DFT results

ZrPbO4 [I41md], (110) surface, 7.4 Å film
functional: DFT-r2SCAN
electron affinity: 6.26 eV

(100)-oriented ordered Ga<sub>0.4</sub>Al<sub>0.6</sub>As<sub>0.6</sub>Sb<sub>0.4</sub> surface [I-4m2, no. 119], 8.3-Å-thick slab
functional: GAM
electron affinity: 3.76 eV